Calculated properties

Task: estimate the RPBE//rev-vdW-DF2 result for atomic N adsorbed on Ru(0001) precovered with 1.3 dmbd per nm² (1.59 nm² cell, dmbd: 2,3-dimethylbutadiene) (remark: the same calculation in rev-vdW-DF2 missed its lab check on clean surfaces; the clean surface's cell may differ in width).
Answer: E_ads − E_ads(clean surface), positive if weaker -0.05 eV

Q: What does rev-vdW-DF2 give for MoH2Cp2 adsorbed on Mo(110) precovered with 4.6 NH per nm² (A = 1.75 nm²) (remark: this method missed its lab check on clean surfaces; an adsorbate's ring lies on the surface, and has nearly left its metal; an adsorbed state may be short-lived; it may split as it lands)?
A: The E_ads − E_ads(clean surface), positive if weaker is 0.64 eV.

Q: What does RPBE//rev-vdW-DF2 give for N2 adsorbed on Rh(111) precovered with hexafluoroacetylacetonate at 1.3 per nm² (1.57 nm² cell, hfac: hexafluoroacetylacetonate) (remark: the same calculation in rev-vdW-DF2 missed its lab check on clean surfaces; the clean surface's cell may differ in width)?
A: The E_ads − E_ads(clean surface), positive if weaker is 0.06 eV.